First-principles data

Formula & Case & Method & Remark & Result \\
\hline
non-crystalline (HfO2)0.734(Ta2O5)0.196(Nb2O5)0.07 & - & r2SCAN with HSE06's shift & a learned potential made the glass & computed Eg (Tauc) 4.564 eV; real part of the refractive index at 633 nm 2.110 \\
non-crystalline (SiO2)0.901(Y2O3)0.099 & - & r2SCAN+rVV10 & a learned potential made the glass; this method failed its lab check; its conductivities tend to be low & thermal conductivity at 600 K from Allen-Feldman theory 0.967 W/(m K) \\
non-crystalline Si40N40O20 & interstitial carbon atom & HSE06 & this method missed its lab check in oxides; a learned potential made the glass; often inside a band & σ of the vertical level E − EV over sites, q = -1 → -2 0.69 eV \\
amorphous Ge30S49Te21 & - & r2SCAN+rVV10 & a learned potential made the glass; its conductivities tend to be high & k_min(300 K) in the Cahill-Pohl model 0.30 W/(m K); Cahill-Pohl minimum thermal conductivity at high temperature 0.30 W/(m K); compressional wave velocity 2.46 km s⁻¹; shear-wave velocity VS 1.38 km s⁻¹ \\
amorphous Ge46As18Se36 & - & r2SCAN+rVV10 & a learned potential made the glass; this method failed its lab check; its conductivities tend to be low & thermal conductivity at room temperature from Allen-Feldman theory 0.202 W/(m K); thermal diffusivity (300 K) 0.135 mm²/s \\
non-crystalline Si74H26 (ρ = 1.986 g/cm³) & - & r2SCAN+rVV10 & a learned potential made the glass & harmonic phonon specific heat at 500 K 0.977 J/(g K); harmonic phonon specific heat at 600 K 1.02 J/(g K) \\
a-W65Al19Ni16 (at.%) & - & r²SCAN & a learned potential made the glass & ρ 14.771 g/cm^3; ⟨CN⟩ 12.55; mean bond length 2.784 Å; formation energy 0.187 eV atom⁻¹ \\
non-crystalline Al42.86O42.86N14.29 & oxygen-site hydrogen, mean over sites & HSE06 & this method missed its lab check in oxides; a learned potential made the glass; only 1 of 6 sites gave a value & vertical (Franck–Condon) -1 → 0 transition level above the VBM 1.50 eV; E_CBM − ε_vert(-1→0) 3.17 eV \\